cubic vanadium nitride (VN) (Fm3̄m, No. 225), in tension along [110], other stresses relaxed by r2SCAN (remark: in r2SCAN the structure is unstable, or nearly so, even before it's strained) → strain energy at 15% tensile strain 138.3 meV per atom, strain energy at 17.5% tensile strain 180.9 meV per atom, strain energy at 20% tensile strain 229.4 meV per atom, strain energy at 22.5% tensile strain 282.9 meV per atom, strain energy at 25% tensile strain 340.4 meV per atom, strain energy at 27.5% tensile strain 401.1 meV per atom
hexagonal titanium diboride (TiB₂) (P6/mmm, No. 191), AlB2-type structure, in tension along [2-1-10], other stresses relaxed by r2SCAN (remark: past the first instability in r2SCAN) → strain energy at 20% tensile strain 468.7 meV per atom, strain energy at 22.5% tensile strain 562.1 meV per atom, strain energy at 25% tensile strain 657.0 meV per atom, strain energy at 27.5% tensile strain 752.2 meV per atom, strain energy at 30% tensile strain 846.3 meV per atom, strain energy at 32.5% tensile strain 938.4 meV per atom
cubic scandium trialuminide (Al₃Sc) (Pm3̄m, No. 221), L12 structure, in uniaxial strain normal to (100), lateral lattice held by r2SCAN → strain energy at 1.2% tensile strain 1.5 meV per atom, strain energy at 3% tensile strain 9.3 meV per atom, strain energy at 6% tensile strain 35.0 meV per atom, strain energy at 9% tensile strain 73.4 meV per atom, strain energy at 12% tensile strain 120.4 meV per atom
hexagonal cadmium sulfide (CdS) (P6₃mc, No. 186), wurtzite structure, in shear on (0001) along [2-1-10], other stresses relaxed by r2SCAN → strain energy at 21% shear strain 47.5 meV per atom, strain energy at 24.5% shear strain 62.4 meV per atom, strain energy at 28% shear strain 78.0 meV per atom, strain energy at 29.8% shear strain 85.9 meV per atom, strain energy at 31.5% shear strain 93.5 meV per atom
tetragonal titanium trialuminide (TiAl₃) (I4/mmm, No. 139), D022 structure, in shear on (001) along [110], other stresses relaxed by r2SCAN → strain energy at 1.4% shear strain 1.0 meV per atom, strain energy at 3.5% shear strain 6.3 meV per atom, strain energy at 7% shear strain 24.9 meV per atom, strain energy at 10.5% shear strain 55.1 meV per atom, strain energy at 14% shear strain 95.1 meV per atom, strain energy at 17.5% shear strain 143.0 meV per atom
AlSb (F-43m), in tension along [100], other stresses relaxed by r2SCAN → strain energy at 15% tensile strain 133.0 meV per atom, strain energy at 17.5% tensile strain 180.7 meV per atom, strain energy at 20% tensile strain 235.0 meV per atom, strain energy at 22.5% tensile strain 294.8 meV per atom, strain energy at 25% tensile strain 359.1 meV per atom, strain energy at 27.5% tensile strain 426.4 meV per atom
copper (Cu) (Fm3̄m, No. 225), ordered alloy with Ge substituting for 1 of 16 Cu atoms, neutral Cu15Ge cell of symmetry Im-3m, in tension along [110], other stresses relaxed by r2SCAN → strain energy at 1% tensile strain 0.5 meV per atom, strain energy at 2.5% tensile strain 2.8 meV per atom, strain energy at 5% tensile strain 9.6 meV per atom, strain energy at 6.2% tensile strain 13.6 meV per atom, strain energy at 7.5% tensile strain 17.8 meV per atom, strain energy at 8.1% tensile strain 19.8 meV per atom
hexagonal silicon (Si) (P6₃/mmc, No. 194), hexagonal-diamond structure, in tension along [2-1-10], other stresses relaxed by r2SCAN → strain energy at 1% tensile strain 1.1 meV per atom, strain energy at 2.5% tensile strain 6.9 meV per atom, strain energy at 5% tensile strain 26.5 meV per atom, strain energy at 7.5% tensile strain 56.9 meV per atom, strain energy at 10% tensile strain 96.2 meV per atom, strain energy at 12.5% tensile strain 142.7 meV per atom
cubic cobalt aluminide (CoAl) (Pm3̄m, No. 221), in uniaxial strain normal to (100), lateral lattice held by r2SCAN (remark: run without spin, though a magnetic state lies lower at the highest stress) → strain energy at 1.2% tensile strain 1.5 meV per atom, strain energy at 3% tensile strain 9.4 meV per atom, strain energy at 6% tensile strain 34.8 meV per atom, strain energy at 9% tensile strain 72.3 meV per atom, strain energy at 12% tensile strain 119.2 meV per atom, strain energy at 15% tensile strain 173.9 meV per atom
hexagonal AuSn (P6₃/mmc, No. 194), NiAs-type structure, in shear on (0001) along [1-100], other stresses relaxed by r2SCAN → strain energy at 14% shear strain 32.9 meV per atom, strain energy at 17.5% shear strain 45.0 meV per atom
V2AlC (P63/mmc), MAX-phase structure, in shear on (0001) along [1-100], other stresses relaxed by r2SCAN → strain energy at 13.1% shear strain 87.4 meV per atom, strain energy at 14% shear strain 96.2 meV per atom